[r2SCAN+rVV10] short-circuited CoAl(110)/HfO2(001)/CoAl(110) capacitor with a ferroelectric Pca2_1 film, single-domain slab with 8 cation planes, CoAl in the CsCl structure strained to fit it, atomically abrupt interfaces, polarization measured from the cubic fluorite structure (remark: this method missed its lab check; the electrode is strained by up to 7.3%; includes any change in the interface's bonding): n-type Schottky barrier for P away from the electrode relative to P toward it = -0.94 eV, thick-film-scaled ΔΦB for electrons (P away from electrode − P toward electrode) = -0.77 eV, effective screening length of the metal–ferroelectric interface = -0.062 angstrom
[PBEsol on r2SCAN+rVV10 geometries] a shorted capacitor of tetragonal (P4mm) PbTiO3 (001) between Pt(001) electrodes, 17 cation planes thick, ending in TiO2, fcc Pt strained to fit the film, abrupt single-domain model (remark: the same calculation in r2SCAN+rVV10 missed its lab check; a band edge may be pinned at the Fermi level; includes any change in the interface's bonding): n-type Schottky barrier for P away from the electrode relative to P toward it = 0.48 eV
[LDA on r2SCAN+rVV10 geometries] wurtzite Al0.75Sc0.25N(0001) capacitor with Zr-terminated ZrB2(0001) electrodes under short-circuit boundary conditions, 8 cation layers thick, ordered alloy with zigzag minority-cation chains, AlB2-type ZrB2 strained to match the film, abrupt interfaces, single domain (remark: the same calculation in r2SCAN+rVV10 missed its lab check; carriers spilled into the film in r2SCAN+rVV10, so barriers and fields reflect a pinned band edge, not the interface; includes any change in the interface's bonding): n-type Schottky barrier for P away from the electrode relative to P toward it = -1.73 eV
[TASK on r2SCAN+rVV10 geometries] a shorted capacitor of polar (Pca21) Hf0.5Zr0.5O2 (001) between Mo(110) electrodes, 8 cation planes thick, ordered alloy, bcc Mo strained to fit the film, abrupt single-domain model, polarization counted from cubic fluorite, with 1/2 H added for each outermost cation at its top interface, at the top electrode (remark: the same calculation in r2SCAN+rVV10 missed its lab check; includes any change in the interface's bonding): n-type Schottky barrier for P away from the electrode relative to P toward it = -0.29 eV
[LDA on r2SCAN+rVV10 geometries] a shorted capacitor of tetragonal (P4mm) BaTiO3 (001) between RuO2-ended SrRuO3(001) electrodes, 17 cation planes thick, ending in BaO, cubic perovskite SrRuO3 strained to fit the film, abrupt single-domain model (remark: the same calculation in r2SCAN+rVV10 missed its lab check; sensitive to spin; a band edge may be pinned at the Fermi level; includes any change in the interface's bonding): n-type Schottky barrier for P away from the electrode relative to P toward it = 0.68 eV
[RPBE on r2SCAN+rVV10 geometries] wurtzite Al0.67Sc0.33N(0001) capacitor with short-circuited Al(111) electrodes, 8 cation planes thick, ordered alloy with zigzag chains of the rarer cation, fcc Al strained to fit the film, abrupt single-domain model, with 1/3 F added for each outermost cation at its top interface, at the bottom electrode (remark: the same calculation in r2SCAN+rVV10 missed its lab check; an electrode reconstructed; includes any change in the interface's bonding): n-type Schottky barrier for P away from the electrode relative to P toward it = -0.21 eV
[TASK on r2SCAN+rVV10 geometries] short-circuited Ru(0001)/Hf0.5Zr0.5O2(111)/Ru(0001) capacitor with a polar Pca2_1 film, 6 cation planes thick, ordered alloy, hcp Ru strained to fit the film, abrupt single-domain model, polarization counted from cubic fluorite, with W in place of all the outermost cations and 1 O added for each outermost cation at its top interface, at the top electrode (remark: the same calculation in r2SCAN+rVV10 missed its lab check; includes any change in the interface's bonding): n-type Schottky barrier for P away from the electrode relative to P toward it = 0.47 eV
[PBEsol with a finer k-mesh on r2SCAN+rVV10 geometries] wurtzite GaN(0001) capacitor with short-circuited Pt(111) electrodes, 8 cation layers thick, fcc Pt strained to match the film, abrupt interfaces, single domain (remark: the same calculation in r2SCAN+rVV10 missed its lab check; includes any change in the interface's bonding): n-type Schottky barrier for P away from the electrode relative to P toward it = -0.08 eV
[TASK on r2SCAN+rVV10 geometries] a shorted capacitor of polar (Pca21) Hf0.5Zr0.5O2 (001) between W(110) electrodes, 8 cation planes thick, ordered alloy, bcc W strained to fit the film, abrupt single-domain model, polarization counted from cubic fluorite, with 1/6 O removed for each outermost cation at its top interface, at the bottom electrode (remark: the same calculation in r2SCAN+rVV10 missed its lab check; includes any change in the interface's bonding): n-type Schottky barrier for P away from the electrode relative to P toward it = -0.33 eV
[PBEsol on r2SCAN+rVV10 geometries] short-circuited TiN(111)/wz-Al0.67Sc0.33N(0001)/TiN(111) heterostructure with each electrode terminated by its N plane, tFE = 8 cation layers, ordered alloy (minority-cation zigzag chains), B1-TiN strained to match the FE, single domain, abrupt electrode/FE interfaces (remark: the same calculation in r2SCAN+rVV10 missed its lab check; the electrode is strained by up to 5.6%; includes any change in the interface's bonding): n-type Schottky barrier for P away from the electrode relative to P toward it = -0.02 eV
[LDA on r2SCAN+rVV10 geometries] tetragonal P4mm BaTiO3(001) slab between two Ru-terminated RuAl(001) contacts held at the same potential, 16 cation planes thick, ending in TiO2 below and BaO above, CsCl-type RuAl strained to fit the film, abrupt single-domain model, at the top electrode (remark: the same calculation in r2SCAN+rVV10 missed its lab check; the electrode is strained by up to 5.9%; carriers spilled into the film in r2SCAN+rVV10, so barriers and fields reflect a pinned band edge, not the interface; includes any change in the interface's bonding): n-type Schottky barrier for P away from the electrode relative to P toward it = 0.05 eV
[spin-polarized r2SCAN+rVV10 on geometries relaxed without spin] short-circuited Pt(001)/BaTiO3(001)/Pt(001) capacitor with a tetragonal P4mm film, 21 cation planes thick, ending in TiO2, fcc Pt strained to fit the film, abrupt single-domain model (remark: the same calculation in r2SCAN+rVV10 missed its lab check; carriers spilled into the film in r2SCAN+rVV10, so barriers and fields reflect a pinned band edge, not the interface; includes any change in the interface's bonding): n-type Schottky barrier for P away from the electrode relative to P toward it = 0.59 eV
[RPBE on r2SCAN+rVV10 geometries] metal-ferroelectric-metal stack of (111)-oriented Pca2_1 ZrO2 and Mo(111) electrodes at zero bias, monodomain film of 6 cation layers, body-centered cubic molybdenum strained to match it, abrupt interfaces, cubic fluorite as the nonpolar reference (remark: the same calculation in r2SCAN+rVV10 missed its lab check; the electrode is strained by up to 6.8%; includes any change in the interface's bonding): n-type Schottky barrier for P away from the electrode relative to P toward it = -0.30 eV
[PBEsol on r2SCAN+rVV10 geometries] SrRuO3/t-PbZr0.5Ti0.5O3 (P4mm)/SrRuO3 (001) junction with RuO2-terminated electrodes at zero bias (short circuit), 17 cation planes thick, ending in PbO, ordered alloy, cubic perovskite SrRuO3 strained to fit the film, abrupt single-domain model (remark: the same calculation in r2SCAN+rVV10 missed its lab check; sensitive to spin; includes any change in the interface's bonding): n-type Schottky barrier for P away from the electrode relative to P toward it = 1.05 eV
[TASK on r2SCAN+rVV10 geometries] wurtzite Al0.67Sc0.33N(0001) capacitor with short-circuited Pt(111) electrodes, 8 cation planes thick, ordered alloy with zigzag chains of the rarer cation, fcc Pt strained to fit the film, abrupt single-domain model, with Si in place of all the outermost cations at its top interface, at the top electrode (remark: the same calculation in r2SCAN+rVV10 missed its lab check; an electrode reconstructed; includes any change in the interface's bonding): n-type Schottky barrier for P away from the electrode relative to P toward it = -0.70 eV
[spin-polarized r2SCAN+rVV10 on geometries relaxed without spin] (001)-oriented polar orthorhombic Hf0.5Zr0.5O2 (space group Pca2_1) between short-circuited titanium-terminated TiN(111) electrodes, 8 cation planes thick, ordered alloy, rock-salt TiN strained to fit the film, abrupt single-domain model, polarization counted from cubic fluorite, with 1/2 F added for each outermost cation at its top interface, at the top electrode (remark: the same calculation in r2SCAN+rVV10 missed its lab check; sensitive to spin; includes any change in the interface's bonding): n-type Schottky barrier for P away from the electrode relative to P toward it = -0.19 eV
[PBEsol with a finer k-mesh on r2SCAN+rVV10 geometries] short-circuited Pd(001)/PbTiO3(001)/Pd(001) capacitor with a tetragonal P4mm film, 17 cation planes thick, ending in TiO2, fcc Pd strained to fit the film, abrupt single-domain model (remark: the same calculation in r2SCAN+rVV10 missed its lab check; carriers spilled into the film in r2SCAN+rVV10, so barriers and fields reflect a pinned band edge, not the interface; includes any change in the interface's bonding): n-type Schottky barrier for P away from the electrode relative to P toward it = 0.96 eV
[TASK on r2SCAN+rVV10 geometries] short-circuited Au(001)/KNbO3(001)/Au(001) capacitor with a tetragonal P4mm film, 17 cation planes thick, ending in KO, fcc Au strained to fit the film, abrupt single-domain model (remark: the same calculation in r2SCAN+rVV10 missed its lab check; a band edge is near the Fermi level in r2SCAN+rVV10, so carriers may spill into the film; includes any change in the interface's bonding): n-type Schottky barrier for P away from the electrode relative to P toward it = 0.45 eV
[RPBE on r2SCAN+rVV10 geometries] wurtzite Al0.86Sc0.14N(0001) capacitor with short-circuited Cu(111) electrodes, 8 cation layers thick, ordered alloy with minority cations in zigzag chains, fcc Cu strained to match the film, abrupt interfaces, single domain (remark: the same calculation in r2SCAN+rVV10 missed its lab check; includes any change in the interface's bonding): n-type Schottky barrier for P away from the electrode relative to P toward it = 0.09 eV
[PBEsol on r2SCAN+rVV10 geometries] short-circuited Cu(111)/ZrO2(001)/Cu(111) capacitor with a polar Pca2_1 film, tFE = 8 cation layers, Cu (fcc) strained to the FE, abrupt interfaces, single domain, P referenced to Fm-3m fluorite (remark: the same calculation in r2SCAN+rVV10 missed its lab check; includes any change in the interface's bonding): n-type Schottky barrier for P away from the electrode relative to P toward it = -0.29 eV
[PBEsol with a finer k-mesh on r2SCAN+rVV10 geometries] tetragonal P4mm PbTiO3(001) slab between two Co-terminated CoAl(001) contacts held at the same potential, TiO2-terminated film of 17 cation planes, CoAl electrodes (CsCl structure) coherently strained to the film, sharp interfaces, monodomain (remark: the same calculation in r2SCAN+rVV10 missed its lab check; carriers spilled into the film in r2SCAN+rVV10, so barriers and fields reflect a pinned band edge, not the interface; includes any change in the interface's bonding): n-type Schottky barrier for P away from the electrode relative to P toward it = 0.90 eV
[RPBE on r2SCAN+rVV10 geometries] (001)-oriented polar orthorhombic Hf0.5Zr0.5O2 (space group Pca2_1) between short-circuited titanium-terminated TiB2(0001) electrodes, thickness = 8 cation planes, ordered alloy configuration, misfit strain applied to the AlB2-type TiB2 electrodes, abrupt interfaces and a single domain assumed, polarization w.r.t. nonpolar cubic fluorite (remark: the same calculation in r2SCAN+rVV10 missed its lab check; a band edge is near the Fermi level in r2SCAN+rVV10, so carriers may spill into the film; includes any change in the interface's bonding): n-type Schottky barrier for P away from the electrode relative to P toward it = 0.54 eV
[RPBE on r2SCAN+rVV10 geometries] wurtzite Al0.67Sc0.33N(0001) capacitor with short-circuited Mo(110) electrodes, 6 cation layers, cation-ordered alloy with the minority species in zigzag chains, body-centered cubic Mo strained into lattice match with the film, sharp-interface monodomain model (remark: the same calculation in r2SCAN+rVV10 missed its lab check; the film is so thin that its interfaces distort its middle; includes any change in the interface's bonding): n-type Schottky barrier for P away from the electrode relative to P toward it = -0.48 eV
[PBEsol on r2SCAN+rVV10 geometries] tetragonal P4mm PbTiO3(001) slab between two Rh-terminated RhAl(001) contacts held at the same potential, PbO-terminated film of 17 cation planes, RhAl electrodes (CsCl structure) coherently strained to the film, sharp interfaces, monodomain (remark: the same calculation in r2SCAN+rVV10 missed its lab check; the electrode is strained by up to 7.8%; includes any change in the interface's bonding): n-type Schottky barrier for P away from the electrode relative to P toward it = 0.28 eV